Q: What does HISS give for a Ge dangling bond with mixed back-bonding (two Si, one Ge) near SiO2-covered relaxed Si0.5Ge0.5(001) (0.5 Å into the Si0.5Ge0.5 from interface 2, total charge +1, reaction: Ge-H + H in a bond of the channel → bare Ge + H2) (remark: one path at one site in one model; the reactants have a lower arrangement; the same calculation in HSE06 missed its lab check)?
A: The energy of the initial structure minus the summed energies of a lone neutral dangling bond, a gas-phase H2 molecule and a hole at the Si0.5Ge0.5 VB maximum is -0.03 eV.